Calculated properties

1. gaseous Ru(CO)3(CNMe), name: tricarbonyl(methyl isocyanide)ruthenium: G0W0@ωB97X-D3(BJ)//ωB97X-D3(BJ) (remark: not checked against measurements) binding energy of occupied level 7 counted down from the HOMO, degenerate levels counted once 14.9 eV, binding energy of occupied level 8 counted down from the HOMO, degenerate levels counted once 15.2 eV, binding energy of occupied level 9 counted down from the HOMO, degenerate levels counted once 15.6 eV, binding energy of occupied level 10 counted down from the HOMO, degenerate levels counted once 15.7 eV, binding energy of occupied level 11 counted down from the HOMO, degenerate levels counted once 17.0 eV, binding energy of occupied level 12 counted down from the HOMO, degenerate levels counted once 18.1 eV
2. gaseous RuFCl2, name: dichlorofluororuthenium: G0W0@ωB97X-D3(BJ)//ωB97X-D3(BJ) (remark: not checked against measurements) binding energy of occupied level 7 counted down from the HOMO, degenerate levels counted once 12.1 eV, binding energy of occupied level 8 counted down from the HOMO, degenerate levels counted once 12.5 eV, binding energy of occupied level 9 counted down from the HOMO, degenerate levels counted once 12.9 eV, binding energy of occupied level 10 counted down from the HOMO, degenerate levels counted once 12.9 eV, binding energy of occupied level 11 counted down from the HOMO, degenerate levels counted once 13.4 eV, binding energy of occupied level 12 counted down from the HOMO, degenerate levels counted once 13.5 eV